polar orthorhombic (Pca2_1) Hf₀.₅Zr₀.₅O₂, Al on 6.25% of cation sites, Ti on 3.12% of cation sites, compensating O vacancies on 1.56% of O sites, zero external stress, random alloy modelled by one Zr₁₅Hf₁₄Al₂TiO₆₃ SQS | r2SCAN+rVV10 | average effective coordination number of Al: 5.0 | mean bond length around Al: 1.905 angstrom | average effective coordination number of Hf: 6.6 | mean bond length around Hf: 2.124 angstrom | average effective coordination number of Zr: 6.5 | mean bond length around Zr: 2.133 angstrom